First-principles data

According to PBEsol, Al2AsSb in Cm, #8 (Cm chemical order, 61% hetero-pairs) has a formation energy per atom of -0.25 eV per atom.